Calculated properties

Compound; Symmetry; Case; Method; Remark; Result
SnSiO4; #3; -; PBEsol; -; ΔHf -2.11 eV/atom
magnesium phosphide (Mg3P2); #164; -; PBEsol; -; elastic Debye temperature θD 445.5 K
Al7P6As; #160; -; PET-MAD-S 1.6 (machine-learned potential); -; "G_Hill 46.24 GPa; E_Hill 115.8 GPa; C11 148.8 GPa; C12 47.51 GPa; C13 37.60 GPa; C33 159.3 GPa"
ZrBeSi; #194; (11-20) plane strained biaxially by -2%; PBEsol; without LO-TO splitting; maximum zone-center phonon frequency (no LO-TO splitting) 716 1/cm